{"formula": "Zr4WZn3", "sg": "P4/mmm, tetragonal", "xc": "DFT (r2SCAN)", "maximum ρλ over the transport axes [×10⁻¹⁶ Ω m²]": 29.1}
{"formula": "MnGeON", "sg": "P4/nmm, tetragonal", "xc": "r2SCAN+rVV10", "lightness in the CIE L*a*b* color space": 63, "CIELAB a*": -4, "CIELAB b*": -2, "CIELAB chroma C*": 5}
{"formula": "NbPd2Cu", "sg": "I4/mmm", "xc": "DFT (r2SCAN)", "average volume of niobium atoms by Bader partitioning [Å3]": 13.2, "average volume of palladium atoms by Bader partitioning [Å3]": 16.5, "average volume of copper atoms by Bader partitioning [Å3]": 12.3}
{"formula": "BaMgZn3", "sg": "P42/mmc, tetragonal", "xc": "DFT (r2SCAN)", "abs(C_Q) for Mg [MHz]": 8.45, "highest-frequency Mg NQR line [MHz]": 2.24}
{"formula": "CsKSiSe2S", "sg": "C2/m, monoclinic", "xc": "hybrid DFT (HSE06)", "calculated direct band gap [eV]": 3.48, "bandgap calculated with spin–orbit coupling (SOC) [eV]": 3.44}
{"formula": "Ta3NbGe2C2", "sg": "P3m1, trigonal", "xc": "DFT (r2SCAN)", "average volume of tantalum atoms by Bader partitioning [Å3]": 12.9, "average volume of niobium atoms by Bader partitioning [Å3]": 12.9, "average volume of germanium atoms by Bader partitioning [Å3]": 19.4, "average volume of carbon atoms by Bader partitioning [Å3]": 11.5}
{"formula": "CaPtGe", "sg": "Pnma, orthorhombic", "xc": "hybrid DFT (HSE06)", "calculated band gap [eV]": 0.00}
{"formula": "Cs2U2NpSe6", "sg": "C2/m, monoclinic", "xc": "r2SCAN+rVV10", "minimum U–Se interatomic distance [Å]": 2.89, "minimum Np–Se interatomic distance [Å]": 2.93, "minimum Cs–Se interatomic distance [Å]": 3.61}
{"formula": "Ba3Au2In7", "sg": "R-3m, rhombohedral", "xc": "DFT (r2SCAN)", "n(In 5p) per atom summed over filled states": 2.4, "occupied In 5p band center relative to the Fermi level [eV]": -2.59}
{"formula": "Ti2V2Ni", "sg": "I4/mmm, tetragonal", "xc": "r2SCAN + spin-orbit coupling", "m_orb(V) for M ∥ c [μ_B]": -0.008, "V orbital moment for magnetization along [1 −1 0] [μ_B]": -0.008}
{"formula": "ZrP2O6F2", "sg": "P-3m1, trigonal", "xc": "r2SCAN+rVV10", "pressure coefficient of the band gap dE_g/dP [meV/GPa]": -22.7, "calculated band-gap deformation potential dE_g/d ln V [eV]": 0.37, "calculated logarithmic volume derivative of the minimum direct bandgap [eV]": 0.37, "bulk modulus (K) [GPa]": 16.4}
{"formula": "GdScH2Cl4", "sg": "P-6m2", "xc": "r2SCAN+rVV10", "average volume of gadolinium atoms by Bader partitioning [Å3]": 14.6, "average volume of scandium atoms by Bader partitioning [Å3]": 9.9, "average volume of hydrogen atoms by Bader partitioning [Å3]": 6.5, "average volume of chlorine atoms by Bader partitioning [Å3]": 27.5}